First-principles data

Formula, Symmetry, System, Functional, Remark, Result
gas-phase reaction La(NMe2)3 → LaH(NMe2)2 + MeN=CH2, -, -, ωB97M(2)//PBE0-D3(BJ), not checked against measurements; the saddle lies below the separated products, "H_TS − H_reactants at 298 K, single step 110.0 kJ mol⁻¹"
the gas-phase dissociative ionization e⁻ + SiCl2(NH3) → SiCl(NH3) + Cl⁺ + 2 e⁻, -, -, CCSD(T)//ωB97X-D3(BJ), not checked against measurements, 0 K thermochemical limit for the reaction 17.33 eV
"Cu₂O(100) with bridging OH at an areal density of 5.6/nm², standing in for copper's native oxide", -, "H2 adsorbed on a full inhibitor layer of ethanol (bound by EtOH + OH* → C2H5O* + H2O; 5.6 per nm²), in-plane cell area 1.43 nm², pressure of the gas 10 Pa", transition-state theory on r²SCAN+rVV10, this method missed its lab check on layers' densities and losses, "base-10 logarithm of the equilibrium fractional coverage of the intact adsorbate at 250 °C, without reactions -6.9"
gaseous IrO(acac)(CO), -, acac: acetylacetonate, PBE0-D3(BJ)//ωB97X-D3(BJ), "the singlet is spin-contaminated, so the true gap may be twice this; strong spin-orbit coupling is left out", E(singlet) − E(triplet) 25.7 kJ mol⁻¹
glassy SiO₂ of low density, -, "one triplet O2 molecule, in one cell's bottleneck (nearest atom of the empty glass 3.15 Å from its center), at the TS, where the tightest contact is O···O at 3.12 Å", r²SCAN+rVV10, "the glass is a bond-switching model; the search can miss sites where the gas takes an electron or reacts; the top is approximate, as no saddle converged", atoms-in-molecules (AIM) net molecular charge 0.00 e; spin moment on the molecule normalized to the free-molecule value 1; molecular bond distance d_mol 1.225 Å; largest single-atom displacement of the glass network 0.03 Å; strain energy stored in the glass 0.00 eV
"Al₀.₆₇Sc₀.₃₃N (wurtzite), Mg content 8.33% and Hf content 8.33% of cation sites", -, "zero stress, one Al₂₄Sc₁₆Hf₄Mg₄N₄₈ special quasirandom structure (SQS)", r²SCAN+rVV10, -, static dielectric tensor component ε_11 = ε_22 at constant strain (3 ∥ c) 9.80; static dielectric constant along c at fixed strain 15.83
"monoclinic Hf₀.₅Zr₀.₅O₂, space group P21/c, with Ce substituted on 6.25% of the cation sublattice", -, "in-plane lattice fixed to the polar phase's (111) plane at -1% biaxial strain, most stable orientation of this phase, one Hf₁₅Zr₁₅Ce₂O₆₄ special quasirandom structure", r²SCAN+rVV10, the monoclinic phase is strongly distorted, "cell volume per cation 35.22 Å³; σ_∥ (mean in-plane stress, tensile positive) 0.0 GPa"
adsorbate-free CoSi₂(111) cut to expose an intact Si-Co-Si sandwich layer, -, "C atom (in C4H10Ga; bonded to 3 H and C; one of 2 alike) of reacted GaEt3 (split into C4H10Ga (on Co and Si) and C2H5 (on Si)), coverage 0.91 × 10¹⁴ cm⁻²", r²SCAN on r²SCAN+rVV10 geometries, other products may be lower, "ground-state Bader charge of C 0.03 e; final-state Bader charge of C, including the core-hole charge -1.07 e; screening electrons gained by the adsorbate with the core hole (Bader count, which overstates charge transfer) 0.47"
amorphous In-Ga-Zn-O (In:Ga:Zn = 4:1:1), -, "In atom (bonded to 6 O; 3.61 Å from the defect) at an O vacancy holding one H (charge +1; as H on metal; the missing O was bonded to 2 In, 1 Ga and 1 Zn; nearest metals In at 2.1 Å, Ga at 2.1 Å, In at 2.2 Å, Zn at 2.4 Å and Zn at 3.4 Å)", r2SCAN meta-GGA, "not checked against measurements; a learned potential made the glass; without the cell's charged background, about 0.2 eV higher per unit of positive charge; with the core hole its sign may differ", "initial-state In 1s core-level shift (CLS) from the mean In binding energy in the defect-free film 0.45 eV; initial-state contribution to the In 1s binding energy shift, referenced to the same atom with no defect present 0.30 eV"
low-density amorphous InGaZnO₄ (4.75 g/cm³), -, "In atom (neighbours O at 2.02, 2.09, 2.10 and 2.16 Å; nearest metal In at 3.23 Å; 2.33 Å from the defect) at an O vacancy (charge +1; the missing O was bonded to 3 In and 1 Ga; nearest metals In at 2.0 Å, In at 2.3 Å, In at 2.5 Å, Ga at 2.7 Å and Zn at 3.5 Å)", HSE06 on r²SCAN geometries, a learned potential made the glass; this form is never the stable one in HSE06, l = 0 component of the spin population in the atom's PAW augmentation sphere 0.020 electrons; p spin population ρ_p inside the atom's PAW sphere 0.014 electrons; d-orbital spin population in the atom's PAW sphere 0.007 electrons
CO adsorbed on amorphous Al2O3 with 7.2 OH per nm², -, "coverage 0.90 per nm², intact", r²SCAN+rVV10, "one small patch, and a learned potential made the glass; the surface is metastable, as it has a lower form", shortest bond from adsorbate C to surface Al 2.26 Å; maximum adsorption-induced C–O bond length change -0.004 Å
NiCl2(10-14), -, "reaction Ni(HCOO)2* → Ni vacancy + Ni(HCOO)2(g) at a top Ni atom (originally bonded to 5 Cl), 1.44 nm² cell", rev-vdW-DF2//r²SCAN+rVV10, not checked against measurements; another spin state is close in energy, energy to desorb the etch product 2.45 eV
"bare Si(100), with buckled dimers (p(2×2))", -, "one impact of a neutral 25 eV Ar atom, incident along the normal, on a line that passes 1.79 Å from Si at the top and 0.84 Å from Si 1.4 Å below the top, slab at 0 K, depths below the host's highest atom, negative above it", r²SCAN molecular dynamics, "one trajectory, not a mean", total kinetic energy of the slab atoms after 420.7 fs 8.85 eV; total kinetic energy of the slab atoms after 462.7 fs 6.96 eV
wurtzite zinc(II) oxide, -, "zinc-site potassium, charge -1, atom: O with 3 Zn at 1.90 to 1.91 Å and 1 K at 2.42 Å, 2.4 Å from the defect", r2SCAN meta-GGA, -, ground-state Bader charge of O -1.28 e; change in O Bader charge relative to the perfect crystal -0.01 e
reaction Co(Me-amd)* → Co(CH3NC(CH3)NCH2)* + H* on Co/Si-terminated CoSi(100), -, "Me-amd: N,N'-dimethylacetamidinate", RPBE//rev-vdW-DF2, this method puts whole depositions too far uphill, "energy change of the surface reaction, each species adsorbed on its own 0.53 eV"
free-standing (-111) slab of monoclinic (P21/c) Hf₀.₅Zr₀.₅O₂ with 5 cation layers, -, "alternating Hf and Zr planes, in-plane lattice parameters relaxed, as-cut areas used, clean surfaces", r²SCAN+rVV10, not checked against measurements, mean d(M–O_2c) at the surface 1.97 Å; mean QTAIM charge of surface O with 2 nearest-neighbour cations -1.21 e; mean d(M–O_3c) at the surface 2.13 Å; mean QTAIM charge of surface O with 3 nearest-neighbour cations -1.33 e; mean d(M–O_4c) at the surface 2.18 Å; mean QTAIM charge of surface O with 4 nearest-neighbour cations -1.36 e
Al₂O₃ layer on the (0001) surface of Al₀.₂₅Ga₀.₇₅N, -, Al atom (bonded to 3 N at 1.88 to 1.91 Å; 1.9 Å from the defect's centre; 6.0 Å into the Al0.25Ga0.75N from the interface at the Ga face (0001) of Al0.25Ga0.75N) at an N vacancy (charge 0; spin moment 1 μB; 6.1 Å into the Al0.25Ga0.75N from the interface at the N face (000-1) of Al0.25Ga0.75N) in a stack, PBEsol ΔSCF on HSE06 geometries, "atoms' shifts narrowly missed their lab check; one small model of the interface; the glass has partly ordered; the mean of any spin-split line; includes a move of the unpaired electrons, which photoemission may not show; the frozen core made Al's shifts 12% off in test molecules", Al 2p chemical shift relative to the same atom in the absence of the defect 0.18 eV
the aqueous half-reaction [Te(OH)6] + 2 e⁻ ⇌ [TeO2(OH)2]²⁻ + 2 H2O, -, -, LC-ωPBE-D3(BJ)/SMD//B3LYP-D4 with no outer waters and a literature proton hydration energy, the same calculation in ωB97M-V/SMD missed its lab check; the method's mean absolute error on like measurements is 0.44 V, standard reduction potential E° versus the standard hydrogen electrode 0.03 V
Sn + Hf system (two neutral atoms in free space), -, "lowest-lying state found, classical elastic scattering, repulsive part of the interaction, vs. relative kinetic energy", scalar-relativistic MP2, not checked against measurements, transport cross-section σ_tr at E = 100 eV 5.52 Å²
Si₂N₂O (disilicon dinitride oxide), Cmc2₁, "oxygen-site fluorine next to a hydrogen interstitial, charge -1, spin 1/2, about Cs symmetry, nucleus: N with 3 Si at 1.71 to 1.81 Å, 1.81 Å from the atom with the most spin, mean of 2 alike", r²SCAN on HSE06 geometries, this charge is never the stable one; in a test radical the isotropic part was over 25% off the all-electron value, isotropic ¹⁴N hfcc 6.55 MHz; ¹⁴N dipolar HFCC A_dip (A∥ = A_iso + 2A_dip) 1.21 MHz
gas-phase insertion pathway from MoO₂I₂ + SiH₂ to MoO₂(SiH₂I)I, -, -, PW6B95-D3(BJ)//ωB97X-D3(BJ), "the same calculation in ωB97M-V missed its lab check on transition metals' reaction enthalpies; a species has a lower, rearranged form; the bond is only partly broken in the product", heat of reaction ΔH at 298 K -199.4 kJ mol⁻¹
gas-phase dissociation TeH(NHMe) → TeH + NHMe, -, -, B2GP-PLYP-D3(BJ)//ωB97X-D3(BJ), not checked against measurements, energy required to break the bond at T = 0 K 1.86 eV
"tetragonal (P42/nmc) Hf0.5Zr0.5O2 with Gd on 12.5% of the cation sites, Ge on 6.25% of the cation sites and compensating vacancies on 3.12% of the O sites", -, "stress-free, one quasi-random Hf13Zr13Gd4Ge2O62 cell", HSE06 on r²SCAN+rVV10 geometries, not checked against measurements; 4f levels left out, computed E_gap (counting any defect levels) 5.52 eV
"HfO₂ (monoclinic, (010) orientation) between TiN(001) electrode layers", -, O atom (bonded to 3 Hf at 2.04 to 2.16 Å; 3.1 Å from the defect's centre; 4.4 Å into the monoclinic HfO2(010) from the electrode's outer plane) at N on O's site (2.1 Å into the monoclinic HfO2(010) from the electrode's outer plane) in a stack, PBEsol ΔSCF on r²SCAN geometries, "atoms' shifts narrowly missed their lab check; one small model of the interface; the stack has a lower, rebuilt form; includes a wider rearrangement of the stack; atoms move off their sites; the shift's zero is unsure by a few tenths of an eV", "ΔE_B(O 1s) with respect to the mean E_B 3 to 5.5 Å from the metal in monoclinic HfO₂(010) without the defect 0.70 eV; initial-state part of the O 1s XPS chemical shift, measured from the mean line position 3–5.5 Å away from the metal in (010)-oriented monoclinic HfO₂ with the defect absent 0.69 eV; total minus initial-state O 1s binding-energy shift, both referenced to the average 3–5.5 Å from the metal in monoclinic HfO₂(010) without the defect 0.01 eV"